formula  space group  case  method  conduction band minimum below the vacuum level [eV]  experiment
ZnTe  F-43m  (110) surface, 6.5 Å film  WC  3.54  ZnTe (cubic, F-43m): electron affinity = 3.5 eV